DFT results

When LiSi2BN4 in Pc is calculated with GGA-PBE, the magnetic moment is 0.00 μB per atom. We ran r²SCAN on IrNi3GdB in C222 and found that its magnetic moment is 1.14 μB per atom. When Be4ZnS5 in P3m1 is calculated with HSE, the magnetic moment is 0.00 μB per atom. When ZrPt2S6 in P-31m is calculated with HSE06+D3, the magnetic moment is 0.00 μB per atom. When Mn4NBr5 in P31m is calculated with r2SCAN+U+rVV10, the magnetic moment is 0.00 μB per atom. When Sn2Th3N in P4/mbm is calculated with r²SCAN, the magnetic moment is 0.00 μB per atom. When V8Ta4H5 in P-6m2 is calculated with r²SCAN, the magnetic moment is 0.00 μB per atom. When LiBO2 in P41212 is calculated with GGA-PBE, the magnetic moment is 0.00 μB per atom.